MoSiC2 in P1, neutral Si-on-Mo antisite (site 1 of 3), 24-atom cell, from the pure elements; HSE (remark: doubtful: it includes the strain energy of another functional's geometry); formation energy E_f 0.39 eV
Co3GaAl3 in R-3m; r²SCAN; calculated VBM–CBM gap 0.00 eV
tetragonal Al12NbTi6Ta5 in I4/mmm; r²SCAN; electronic density of states near the Fermi level (within about 0.4 eV) 0.613 states/eV per atom; TiNbAl2–TaTiAl2 mixing energy (P4/mmm endmembers as reference) 1.182 meV atom⁻¹
orthorhombic NiPt4Co2Fe3 in Pmm2, (110) surface plane, film thickness 4.3 Å; GGA-PBEsol; surface formation energy 2.08 J/m²
Ag2Ba4N, (010) thin film, film thickness ~12 Å, plane indexed on the ordered lattice, Sr replacing the outermost Ba atoms; HISS; electronic density of states near the Fermi level (within about 0.2 eV) 0.699 states/eV per atom
orthorhombic AlIn2NiIr2Ti3 in Amm2, (010) surface plane, film thickness 19.0 Å; r²SCAN-L; electronic density of states near the Fermi level (within about 0.2 eV) 0.615 states/eV per atom
Sc4CoPd2Zn in R-3m, neutral O interstitial, 32-atom cell, from the pure elements; HSE (remark: doubtful: it includes the strain energy of another functional's geometry); formation energy E_f -3.41 eV
trigonal TlPbRbBr6 in P312, (11-20) surface plane, film thickness 7.5 Å; mBEEF (remark: doubtful: it includes the strain energy of another functional's geometry); surface formation energy 0.06 J/m²
hexagonal Pt5Fe in P-62m, Zn-on-Fe substitution, sublattice concentration 1/6; r²SCAN; energy of substitution -0.06 eV
RuCo3 in P-6m2, (11-20) surface, 7.7 Å film; GGA-PBEsol; mean nearest-neighbour (NN) spacing 2.390 Å; film thickness t from the outermost nuclear positions 6.410 Å; shortest nearest-neighbor distance 2.333 Å
As2S2Se, P substituting for As (site 2 of 2) in a sheet, 1 in 8; r²SCAN (remark: doubtful); electron affinity (EA) 3.56 eV
orthorhombic PdLa in Pnma, Au-on-Pd substitution, sublattice concentration 1/16; r²SCAN+SOC; electronic density of states near the Fermi level (within about 0.4 eV) 0.720 states/eV per atom